Simulation summary

compound; symmetry; case; theory; remark; result
SrAg5; #191; +3% biaxial strain in the (11-20) plane; r2SCAN meta-GGA; doubtful; E_strain 11.36 meV/atom
RbK2H2F; #139; -0.75% biaxial strain in the (001) plane; DFT-LDA; -; "E_strain 0.423 meV/atom; average in-plane stress (tensile positive) -0.511 GPa"
YSH; #187; +1.6% biaxial strain in the (11-20) plane, other dimensions held; AM05; -; "E_strain 5.371 meV/atom; average in-plane stress (tensile positive) 3.598 GPa"
trigonal barium disilicide; #164; -0.8% uniaxial strain along [11-20]; MACE-MPA-0 (machine-learned potential); -; "E_strain 0.264 meV/atom; uniaxial stress (tension positive) -0.415 GPa"
MgCd2Se3; #36; -2% biaxial strain in the (001) plane; PET-OMAD-S (machine-learned potential); -; "E_strain 5.369 meV/atom; average in-plane stress (tensile positive) -1.571 GPa"
Ba4Zr3PbO12; #229; +1.6% uniaxial strain along [111], other dimensions held; SevenNet-l3i5 (machine-learned potential); -; "E_strain 2.936 meV/atom; uniaxial stress (tension positive) 3.718 GPa"
MgHfPd2; #225; +3% biaxial strain in the (111) plane, other dimensions held; PET-OMat-S (machine-learned potential); -; "E_strain 25.50 meV/atom; average in-plane stress (tensile positive) 7.308 GPa"
InGa2Al2As5; I-4m2; -1.5% uniaxial strain along [110]; DFT (PBEsol); -; "E_strain 1.126 meV/atom; uniaxial stress (tension positive) -0.994 GPa"
Na3TeF; #221; +2.4% uniaxial strain along [111]; r²SCAN+D4; -; "E_strain 2.007 meV/atom; uniaxial stress (tension positive) 1.315 GPa"
InAl3Sb2As2; Cm; +1.6% biaxial strain in the (010) plane, other dimensions held; r2SCAN meta-GGA; -; "E_strain 6.140 meV/atom; average in-plane stress (tensile positive) 2.171 GPa"
cubic ReO3; Pm-3m; +1% uniaxial strain along [111]; MACE-MPA-0 (machine-learned potential); -; "E_strain 0.705 meV/atom; uniaxial stress (tension positive) 1.678 GPa"
GaAl2As2Sb; #44; +3.6% biaxial strain in the (010) plane; PET-OMAD-S (machine-learned potential); -; "E_strain 24.07 meV/atom; average in-plane stress (tensile positive) 4.145 GPa"